First-principles data

| compound | symmetry | system | functional | result |
|---|---|---|---|---|
| BN | - | (110) film, about 9 Å thick | DFT-PBE | E_vac − E_CBM 4.35 eV |
| potassium tetrachloropalladate | P4/mmm | Sr_K defect, on 1 of 8 sublattice sites | DFT-r2SCAN | net spin magnetic moment per cell 1 μ_B; largest atomic spin magnetic moment 0.166 μ_B |
| Al2Ga3InN6 | P3m1 | neutral In_Ga defect (site 1 of 3), 36-site supercell, all Δμ = 0 relative to the elemental phases | PET-OMat-S (machine-learned potential) | energy of formation 1.43 eV |
| WNbTe4 | Cm | 2D form, 1 ML | PBE+D3(BJ) | mean nearest-neighbour distance 2.739 angstrom; geometric thickness (center to center of the outermost atoms) 3.855 angstrom; a-axis length 3.537 angstrom; unit cell dimension b 6.135 angstrom |
| trititanium aluminide(0001) surface | P63/mmc | slab thickness = 9.2 Å | DFT-PBEsol | surface energy σ 2.16 J/m² |
| SnSSe | P3m1 | - | DFT-HSE06 | calculated direct band gap 1.815 eV |
| TiSnO4 | I-4m2 | (100) surface, 5.8 Å film | PBEsol+U | ionization potential 6.42 eV |
| ordered Zr0.5Ti0.5N | P4/mmm | - | DFT-PBE | V/N 11.0 Å^3/atom |